Simulation summary

compound	system	theory	remark	result
dissociation of Mo(cyclo[CCHCHCHCHCH])(C6H6)* into Mo(C6H6)* and cyclo[CCHCHCHCHCH]* on the Si-terminated Mo3Si(110) surface	-	rev-vdW-DF2	this method missed its lab check	activation barrier relative to the adsorbed reactant 0.44 eV
H2S on substrate-free graphene	molecular adsorbate, areal density 0.77 nm⁻²	RPA@PBEsol//r2SCAN+rVV10	-	binding energy to the surface (negative if bound) -0.15 eV
As + Rb system (two neutral atoms in free space)	lowest-energy electronic solution found, interaction potential in units of the bare nucleus–nucleus Coulomb energy	scalar-relativistic r2SCAN	not checked against measurements	screening function at an interatomic distance of 0.3 Å 0.134; screening function at an interatomic distance of 0.35 Å 0.106; screening function at an interatomic distance of 0.4 Å 0.0842; screening function at an interatomic distance of 0.45 Å 0.0675; screening function at an interatomic distance of 0.5 Å 0.0553; screening function at an interatomic distance of 0.6 Å 0.0373
one Sb adatom on free-standing graphene with a ring vacancy, i.e. six atoms of one hexagon missing	adsorbed state, 66-atom supercell of the sheet	r2SCAN+rVV10	-	WF, atom side 4.48 eV
Cl dopant at the O site of amorphous Ga-Zn-O with cation ratio Ga:Zn = 1:5	n-type limit (EF at the CBM), ½Cl2 and ½O2 reservoirs, O site with pre-defect bonds to Zn of 1.82, 2.05, 2.12 and 2.18 Å	DFT-HSE06	a learned potential made the glass; not checked against measurements; one site in one model; in a larger cell the conduction band may take its electrons	ΔEf (charge -1) 1.75 eV
gas-phase dissociative ionization e⁻ + Zr(tBu)Cl3 → ZrCl3⁺ + tBu + 2 e⁻	-	B2GP-PLYP-D3(BJ)//ωB97X-D3(BJ)	not checked against measurements	thermochemical threshold Eth(0 K) 10.57 eV
gallium monoarsenide (GaAs)	phosphorus dopant on a gallium site, charge +1, spin 1/2, about C3v symmetry, nucleus: Ga with 4 As at 2.44 to 2.49 Å, 2.49 Å from the atom with the most spin, mean of 3 alike	DFT-HSE06	-	integrated spin magnetization in the atom's Voronoi volume 0.004 electrons; s-orbital spin population in the atom's PAW sphere -0.001 electrons; p-projected spin magnetization within the atom's PAW sphere -0.001 electrons; d contribution to the site's PAW-sphere spin magnetisation 0.003 electrons
α-aluminum(III) oxide	interstitial copper atom, charge +2, spin 1/2, about Ci symmetry, nucleus: Cu with 6 O at 1.93 to 2.06 Å and 2 Al at 2.25 Å, part of the defect and with the most spin	r2SCAN on HSE06 geometries	-	integrated spin magnetization in the atom's Voronoi volume 0.633 electrons
gas-phase reaction CrO → Cr + O	-	ωB97M-V//PBE0-D3(BJ)	not checked against measurements; unsure, as CCSD(T) disagrees	BDE at 298 K 408.4 kJ mol⁻¹; ΔG (298 K, 1 bar) 379 kJ mol⁻¹; ΔG (500 K, 1 bar) 359 kJ mol⁻¹; ΔG (700 K, 1 bar) 339 kJ mol⁻¹
Si-C cleavage by HF2⁻(aq) in SiF3-CH2SiH3 (cluster model for SiC or SiCO)	explicit solvation by 3 further H2O, 1 mol dm⁻³ etchant, by an associative mechanism	r2SCAN-D4/SMD//B3LYP-D4	this method missed its lab check	reactant-complex free energy at 25 °C, referenced to the free reactants 23.1 kJ mol⁻¹; Gibbs energy of activation Δ‡G for TS1 measured from the isolated reactants (formation of the Si-F bond, 25 °C) 28.5 kJ mol⁻¹; Gibbs energy change from the separated reactants to the first intermediate (adduct) at 25 °C -3.0 kJ mol⁻¹; ΔG(TS2, Si–F formation + H transfer) vs. separated reactants at 25 °C 20.2 kJ mol⁻¹; ΔG(IM2) relative to isolated reactants (adduct, T = 25 °C) 13.1 kJ mol⁻¹; Gibbs energy of the third transition state relative to the separated reactants (Si-C breaks and 3 H transfers, 25 °C) 88.6 kJ/mol
interstitial O at the coincidence interface of tetragonal MoSi2(110) with N-terminated wurtzite AlN(000-1)	0.71 nm² of interface per solute atom, surface cell ratio 4:9, relative rotation 0.1°, residual AlN strain -2.8% / -3.1%	RPBE	not checked against measurements; an idealized interface, with no sites tried inside the AlN	segregation energy at the most stable site, relative to an interstitial site in bulk MoSi2 (negative = favourable) -4.22 eV
clean Mo(110) surface	reaction BuSH → C4H9S* + H* (BuSH = butanethiol), 1.12 nm² supercell, gas pressure 10 Pa	transition-state theory on optB88-vdW//r2SCAN+rVV10	r2SCAN+rVV10 missed its lab check on sticking probabilities; with estimated vibrations	Arrhenius activation energy at 250 °C, relative to the adsorbed state 0.15 eV; log10 of the first-order rate constant for reaction of the adsorbed species, in s⁻¹, at 250 °C 10.9; decadic logarithm of the reverse reaction rate constant, k in s⁻¹, at 250 °C -4.7; log10 of the reaction probability per impingement at T = 250 °C 0.0